Calculated properties

ZrMnPd6 (Fm-3m), (111) surface, slab: large by r²SCAN -> adsorption energy of CO calculated with the r²SCAN functional -2.001 eV
Zr8C4O3 (R-3m), (01-12) surface, slab: large by r²SCAN -> adsorption energy of CO calculated with the r²SCAN functional -3.984 eV
Rh3Si4 (Pnma), (011) surface, slab: large by r²SCAN -> adsorption energy of CO calculated with the r²SCAN functional -1.168 eV
SmPt2Cu3 (P6/mmm) by r²SCAN (remark: −1.71 eV on another face) -> adsorption energy of CO calculated with the r²SCAN functional -1.916 eV
RhB (P63/mmc), (10-12) surface by r²SCAN -> adsorption energy of CO calculated with the r²SCAN functional -1.476 eV
YCoNi (Imma), (100) surface, slab: large by r²SCAN -> adsorption energy of CO calculated with the r²SCAN functional -3.333 eV
TaFeSi2 (Immm), (110) surface, slab: large by r²SCAN -> adsorption energy of CO calculated with the r²SCAN functional -1.46 eV
Zr2TaRu5B2 (P4/mbm), (100) surface by r²SCAN -> adsorption energy of CO calculated with the r²SCAN functional -2.71 eV
NbGaSi (Cmcm), (010) surface by r²SCAN -> adsorption energy of CO calculated with the r²SCAN functional -1.29 eV
TaRu4Ga3 (I4/mmm) by r²SCAN -> adsorption energy of CO calculated with the r²SCAN functional -2.38 eV
AuCu3-type YPt3, (111) surface by r²SCAN -> adsorption energy of CO calculated with the r²SCAN functional -2.159 eV
Hf2NbAl (Cmcm) by r²SCAN -> adsorption energy of CO calculated with the r²SCAN functional -3.104 eV